DFT results

r²SCAN gives La3YIn2 [Pmc21] a V_zz at the Y nucleus of -3.51 ×10²¹ V/m² and an EFG asymmetry parameter η at the Y site of 0.80.